First-principles data

With r2SCAN, we obtain for In4La2Pd3 (Pnma) an E_f of -0.80 eV per atom.

Calculations on CeHoSi (I4/mmm) with r2SCAN+rVV10 yield an elongation ratio of the Wulff shape of 1, a flatness of the equilibrium crystal shape of 1.03, a mean surface energy of the equilibrium morphology of 1.25 J/m^2, a formation energy E_f of 5 nm NPs of -0.426 eV per atom, a Wadell sphericity of the Wulff polyhedron of 0.92 and a relative area of the {001} form in the equilibrium morphology of 21.4 %.

With r2SCAN, we obtain for CuBSeS (Cc) a mass density of 4.99 g cm⁻³, a signed distance to the hull of all other phases (positive above) of 35 meV per atom and an energy of cohesion of 4.20 eV per atom.

Calculations on CuGaTe4Zn2 (I-42m) with an optimally tuned hybrid with spin-orbit coupling yield a computed band-gap energy of 1.73 eV.

Calculations on CuSn4S8 (F-43m) with r2SCAN+rVV10 yield a volume of 21.9 A^3/atom.

With r2SCAN+rVV10, we obtain for La8Ge3SbTe4 (R-3m) a mass density of 6.17 g cm⁻³, a signed distance to the hull of all other phases (positive above) of -1 meV per atom, an energy of cohesion of 5.24 eV per atom and an electronic density of states at the Fermi level N(E_F) of 0.20 per eV per atom.

Calculations on the (10-10) surface of LiN2 (P63/mmc) with r2SCAN+rVV10 yield an E_surf of 0.57 J/m^2.

With r2SCAN, we obtain for GeNi2Sc (Fm-3m) a total magnetic moment per atom of 0.00 μB per atom.

Calculations on an interstitial carbon atom (C_i) in Fe7Ni5 (Cmmm) with r2SCAN yield a C–host binding energy for a single guest atom of -1.12 eV, a change in cell volume induced by one extra carbon atom of 4.7 Å3 and a change in total cell magnetisation on addition of one carbon atom of -2.21 μ_B.

In the lab, La5B2N6 (monoclinic) shows a density of 6.55 g/cm³ (X-ray density). With r2SCAN, we obtain for La5B2N6 (C2/m) a mass density of 6.56 g cm⁻³, a signed distance to the hull of all other phases (positive above) of -7 meV per atom, an energy of cohesion of 6.21 eV per atom and an electronic density of states at the Fermi level N(E_F) of 0.09 per eV per atom.

Calculations on Ba7La16Cu4CoPt4O40 (P1) with HSE06 yield a computed band-gap energy of 3.22 eV.

With r2SCAN, we obtain for ScPd5Sn (P4/mmm) an E_f of -0.71 eV per atom.